First-principles data

monoclinic HfO2 in P21/c, interstitial Mo, net spin 1 μB at charge -3 and 0 μB at charge -4 | r²SCAN (remark: one charge is never the lowest (negative U); one charge would lose its carrier to a band; such energies were too low in their lab check) | vertical electron photoionization energy of the defect in charge state -4: 0.69 eV
amorphous indium gallium zinc oxide (In:Ga:Zn = 1:1:2 in atomic ratio) with interstitial oxygen, at a site where it rests at charge 0 as a peroxide ion, with O bonded to Zn at 1.96 Å, In at 2.16 Å, and O bonded to Zn at 2.00 Å, Zn at 2.25 Å, Fermi level at the conduction band minimum, against ½O2 | HSE06 (remark: a learned potential made the glass; not checked against measurements, and a related check on crystals missed; one site in one model) | defect formation energy E^f[X^q] for q = 0: 0.89 eV | defect formation energy E^f[X^q] for q = -2: -0.78 eV
SiBrI2 adsorbed on Si-terminated tetragonal WSi2(112) | r2SCAN+rVV10//rev-vdW-DF2 (remark: the same calculation in rev-vdW-DF2 missed its lab check) | formation energy referenced to gas-phase HBr, SiH4, HI and H2: -3.77 eV
amorphous In-Ga-Zn-O (In:Ga:Zn = 3:1:1), O atom (bonded to 1 In, 1 Ga and 1 Zn at 1.83 to 2.06 Å), pristine, quenched model 3 | LAK on r2SCAN geometries (remark: such values missed their lab check; a learned potential made the glass) | C_Q(¹⁷O): 5.33 MHz
the reaction HCOOH* + Cl* → HCOO* + HCl* on Rh(111) precovered with 6.0 Cl per nm², 1.01 nm² cell | RPBE//rev-vdW-DF2 | activation energy E_a (reference: reactants adsorbed separately): 1.03 eV | activation barrier for the back reaction starting from separately adsorbed products: 0.52 eV | change in transition-state energy from the clean surface, with both energies relative to the gas: 1.02 eV
SiO2 on Si(001) (model 2), O atom (bonded to 2 Si at 1.57 to 1.81 Å with an angle of 158°; 2.2 Å from the defect's centre; 2.1 Å into the amorphous SiO2 from the interface) at interstitial H (charge -1; 3.8 Å into the amorphous SiO2 from the interface) in a stack | r2SCAN ΔSCF on HSE06 geometries (remark: atoms' shifts narrowly missed their lab check; one small model of the interface) | O 1s BE shift vs. the same atom without the defect: -2.69 eV
thermal (plasma-free) ALD of Mo on Mo(110), Mo(PF3)6 + CH3CH(CH3)OH chemistry, doses: 10 Pa for 2 s then 100 Pa for 10 s, with 5 s purges | a mean-field microkinetic model on optB88-vdW//rev-vdW-DF2 (worse than guessing on published processes) (remark: this model missed its lab check; no growth of Mo, with solid C favoured; that may be false, as this functional puts deposition too far uphill; not yet steady) | net Mo growth per cycle at 100 °C: 0.00 atoms/nm²
clean Ge(001)-2×1, gain peak (mostly the Ge-H stretch of GeH bonded to three Ge) in the infrared difference spectrum (after less before, reacting groups only, field normal to the surface, 20 cm-1 line width) of the step Si2H6(g) → Si2H5* + H* (at neighbouring atoms of two dimers in one row (bare Ge and bare Ge)), 2.6 nm² cell | r2SCAN+rVV10 (remark: the product may have lower forms) | harmonic frequency: 2025 cm^-1
F-43m InAs containing 5.6×10²⁰ cm⁻³ of Tl_In defects (3.12% of In sites), non-SOC calculation, ordered array of charge-neutral dopants, undoped r2SCAN+rVV10 cell parameters | LAK on r2SCAN geometries (remark: not checked against measurements) | host-band free-carrier count per dopant: 0.00
amorphous In-Ga-Zn oxide (In:Ga:Zn = 3:1:2), O atom (bonded to 2 In, 1 Ga and 1 Zn at 1.83 to 2.49 Å), defect-free, quenched sample 3 | r²SCAN (remark: such values missed their lab check; a learned potential made the glass) | C_Q(¹⁷O): 3.51 MHz | quadrupolar asymmetry: 0.40
gas-phase dissociative ionization e⁻ + GeCp2 → GeCp + Cp⁺ + 2 e⁻ | B2GP-PLYP-D3(BJ)//ωB97X-D3(BJ) (remark: not checked against measurements) | thermochemical reaction threshold ΔE(0 K): 11.07 eV
TiF2 in Fm-3m | r2SCAN+rVV10//rev-vdW-DF2 (remark: not checked against measurements; open d shells are described poorly without a U) | E_f: -3.27 eV atom⁻¹
interstitial oxygen in amorphous Ga2O3, site optimized at q = 0 to a peroxide unit, with Ga neighbors 1.95 and 2.10 Å from one O and 1.93 and 2.01 Å from the other | HISS (remark: a learned potential made the glass; not checked against measurements, and a related check on crystals missed; one site in one model) | (0/−2) CTL below the CBM: 2.07 eV | (0/−2) CTL above the VBM: 2.61 eV
perovskite cell of 8 SrTiO3 units with co-substitution of 1 Sr by Y and 1 Ti by Al, single SQS, zero stress, space group P1, pseudocubic axes with a ≤ b ≤ c | r2SCAN+rVV10 (remark: this method missed its lab check; the cell is polar, so this may be a frozen ferroelectric's response; omits the quantum motion that keeps real SrTiO3 non-polar) | ω_soft (E ∥ a): 69 cm^-1 | frequency of the b-polarised soft phonon: 80 cm^-1 | soft-mode wavenumber along c: 69 cm^-1 | soft-mode dielectric strength normalised to the sum over all polar phonons (E ∥ a): 0.26 | soft-mode share of the b-axis lattice permittivity: 0.13 | fractional soft-mode contribution to ε_ion along c: 0.11
RuO4 on Al-terminated RuAl(100) with 22.3 Ru atoms per nm² preadsorbed, lateral cell area: 1.07 nm² | RPBE//rev-vdW-DF2 (remark: the same calculation in rev-vdW-DF2 missed its lab check on clean surfaces; the program warned about an electronic state; it may split as it lands; the layer is metastable) | adsorption energy E_ads (negative = bound): -6.67 eV
pair of neutral Ge and Cd atoms in vacuum, lowest-energy electronic solution found | scalar-relativistic r2SCAN | energy difference ΔE between the second-lowest and lowest electronic configurations found at a separation of 1.3 Å: 0.92 eV
the gas-phase dissociation GaMe2(NC4H8)⁺ → GaMe2 + NC4H8⁺ (rearranged), ligand: pyrrolidino | ωB97M-V//ωB97X-D3(BJ) (remark: not checked against measurements) | ΔE_diss(0 K): 1.39 eV
amorphous In-Ga-Zn-O (In:Ga:Zn = 1:3:6), Zn atom (neighbours O at 1.91, 1.96 and 2.01 Å; H at 1.71 Å; nearest metal Zn at 2.89 Å; 1.71 Å from the defect) at interstitial H (charge -1; as H on metal; nearest metals Zn at 1.7 Å, In at 1.8 Å, In at 2.7 Å, Zn at 3.3 Å and In at 3.4 Å) | LAK on r2SCAN geometries (remark: such values missed their lab check; a learned potential made the glass; usually not the lowest form at this charge; the sign means little, as η is near 1) | QCC C_Q for Zn-67: 19.7 MHz | quadrupolar asymmetry: 0.96
*C2H4 → *CH2CH + *H over Ru(0001) | rev-vdW-DF2 (remark: this method missed its lab check) | activation energy from the adsorbed reactant: 0.28 eV | E_TS relative to the gas-phase reactant: -1.17 eV
dried a-SiO2 with strained, exposed Si sites and 1.4 free OH/nm², (dimethylamino)trimethylsilane adsorbed, slab cell with a surface area of 1.45 nm² | transition-state theory on HSE06-D3(BJ)//r2SCAN+rVV10 (remark: not checked against measurements; one patch of a glass that a learned potential made; the slab has a lower form) | activation energy of non-dissociative desorption at 250 °C (Arrhenius): 1.69 eV | lg(k_des/s⁻¹), molecular desorption, T = 150 °C: -0.3 | lg(k_des/s⁻¹), molecular desorption, T = 250 °C: 3.5 | lg(k_des/s⁻¹), molecular desorption, T = 350 °C: 6.2 | lg(k_des/s⁻¹), molecular desorption, T = 450 °C: 8.0
Ti single atom + 2 V_S (adjacent, both top layer) in free-standing 1H-WS2 monolayer, deposited from above, final relaxed position | r2SCAN+rVV10 (remark: this method missed its lab check) | height relative to the layer mid-plane (negative below): 1.90 Å
single As-for-Co substitution 3.0 Å under the mixed Co–Si termination of CoSi(100) | BEEF-vdW on rescaled rev-vdW-DF2 geometries (remark: the same calculation in rev-vdW-DF2 missed its lab check on pure metals; the clean slab may be magnetic; metastable, as a structure with a displaced host atom lies over 1 eV lower) | substitution energy of As for Co (As referenced to gas-phase AsH3 minus 3/2 H2, Co to ferromagnetic bulk Co): 2.95 eV
bromellite (BeO), Si_Be defect, direction-averaged, q = +2, n_def = 1e20 cm⁻³, carrier-phonon scattering not included | PBEsol (partly with r2SCAN force constants) + T-matrix and Boltzmann transport (remark: the same calculation in r2SCAN missed its lab check on dopants that give free carriers; the force constants are rough) | κ_L (300 K, defect mass perturbation only): 242 W m⁻¹ K⁻¹
shorted metal-ferroelectric-metal structure of Pca2_1 Hf0.5Zr0.5O2(111) with Ru(0001) as top and bottom electrodes, 6 cation planes thick, ordered alloy, hcp Ru strained to fit the film, abrupt single-domain model, polarization counted from cubic fluorite, with 1/2 O added and 1/2 H added for each outermost cation at its top interface, polarized away from the top interface | TASK on r2SCAN+rVV10 geometries (remark: not checked against measurements) | n-type Schottky barrier shift at the top interface with respect to the stoichiometric case: 0.58 eV